DFT results

formula  case  method  remark  result
a-InGaZnO4  O atom (of a hydroxyl; neighbours Zn at 2.04 Å (which has 3 O), Ga at 2.06 Å (5 O), Ga at 2.20 Å (5 O); H at 0.977 Å; 0.98 Å from the defect) at interstitial H (charge -1; as a hydroxyl; nearest metals Ga at 2.2 Å, Zn at 2.4 Å, Ga at 2.4 Å, In at 2.9 Å and Ga at 3.0 Å)  r²SCAN  such values missed their lab check; a learned potential made the glass; metals trap two of the electrons, and in HSE06 such forms are almost never as stable as charge +1; includes a lasting rearrangement of the glass  quadrupole coupling C_Q of ¹⁷O -4.72 MHz; field-gradient asymmetry η 0.54
fluorine-passivated β-Ga2O3(010) with 11.6 fluorine atoms per nm²  ligand transfer F* + AlCl(CH3)2 → CH3* + AlFCl(CH3), which hands CH3 to a top Ga atom (originally bonded to 3 F and 2 O; already with 1 CH3 in place of as many F), surface area of 1.37 nm² per cell  transition-state theory on HSE06-D3(BJ)//r2SCAN+rVV10  r2SCAN+rVV10 missed its lab check on barriers; a higher saddle may lie on the way; a lower path may exist; the barrier may be largely the molecule's release from another site; the surface is metastable, as it has a lower form  log10 of the rate constant of crossing the barrier in s⁻¹ (from the adsorbed state, 150 °C) -10.1; log10 of the rate constant of crossing the barrier in s⁻¹ (from the adsorbed state, 250 °C) -5.9; log10 of the rate constant of crossing the barrier in s⁻¹ (from the adsorbed state, 350 °C) -3.0
Sc/W co-substituted anatase TiO2 with 2 Sc and 1 W on the Ti sublattice per 16 f.u.  space group P-4m2, lowest-energy configuration sampled, fully relaxed at zero pressure, a ≤ b in the parent anatase frame  r2SCAN+rVV10  this method missed its lab check; functionals give different space groups  soft-mode frequency along a 31 cm-1; soft-mode frequency along b 31 cm-1; soft-mode frequency along c 338 cm-1; soft-mode share of the ionic permittivity along a 0.66; soft-mode share of the ionic permittivity along b 0.66; soft-mode share of the ionic permittivity along c 0.57
gaseous GaCl2(NCO)  -  PBE0-D3(BJ)  -  Ga-Cl distance (centre to ligand) 2.104 Å; Ga-N distance (centre to ligand) 1.802 Å; intrinsic atomic orbital charge on the central Ga 0.97 e; Bader charge on the central Ga 1.70 e
tetragonal (P42/nmc) ZrO2 with Ge on 3.12% of the cation sites  stress-free, one quasi-random Zr31GeO64 cell  r2SCAN+rVV10  -  density 6.083 g/cm³; effective polar phonon frequency 226 cm-1
interstitially C-doped Σ5 (310)[001] STGB in Al3Sc (AuCu3 type)  boundary loaded with 0.95 solute atoms per nm²  r²SCAN  -  shortest C-Al distance 2.04 Å; shortest C-Sc distance 2.20 Å; expansion normal to the boundary, relative to the clean one 0.01 Å
two-atom system of uncharged Nb and W in free space  lowest-energy electronic solution found, vs. two non-interacting atoms  scalar-relativistic CCSD(T)  not checked against measurements  interaction energy (0.9 Å apart) 359.6 eV; interaction energy (1 Å apart) 213.7 eV
aqueous cleavage of the Si-O bond of Si(OH)3-OAl(OH)3⁻ (a cluster model of a silicate of Al) by water (helped by H3PO4)  3 additional explicit water molecules, 1 M etchant, associative mechanism  B3LYP-D4/C-PCM  this method missed its lab check; the metal has fewer neighbors than in many solids, so may react far more easily than its film; the metal may hold too few waters; forms with a further bridge, which can be much lower, were left out  Gibbs energy rise at 25 °C (between the two points that set ωB97M-V's barrier) 89.0 kJ/mol
decomposition of adsorbed MoCl to Mo and Cl adatoms on Mo(110) precovered with 14.3 × 10¹⁴ Si atoms/cm²  in-plane cell area 1.12 nm²  rev-vdW-DF2  this method missed its lab check on clean surfaces' barriers; the surface itself rearranges; the barrier may be too high, as the path starts above the reactants' lowest state  activation barrier from the adsorbed reactant 0.60 eV; reverse activation barrier from the separately adsorbed products 0.44 eV
polar orthorhombic (Pca21) HfO2 with Y on 12.5% of the cation sites, Ce on 6.25% of the cation sites and compensating vacancies on 3.12% of the O sites  stress-free, one quasi-random Hf26Y4Ce2O62 cell, lowest unconstrained path found for polarization reversal in 32 formula units  LDA  not checked against measurements; the polar phase is strongly distorted  switching barrier 71.2 meV per formula unit
diffusion of the Al vacancy along the coincidence interface of RhAl(110) with O-terminated α-quartz SiO2(0001)  10:6 heterointerface supercell, azimuthal angle 0°, misfit strain of 0.9% and -1.1% accommodated in SiO2  GGA-PBEsol  the same calculation in r2SCAN missed its lab check; an idealized interface; metastable, as the host can rebuild around the defect  migration barrier (along [001]) 1.48 eV; migration barrier (along [1-10]) 2.14 eV; migration barrier in the easiest direction minus the bulk's -0.67 eV; migration barrier in the easiest direction minus the bulk's, plus the segregation energy 0.47 eV
amorphous oxide with a metal composition of In:Ga:Zn = 1:2:1  O atom (bonded to 3 Ga at 1.84 to 1.88 Å), sample 4, generated by quenching, no defect introduced  r²SCAN  such values missed their lab check; a learned potential made the glass  quadrupole coupling C_Q of ¹⁷O 5.76 MHz; field-gradient asymmetry η 0.37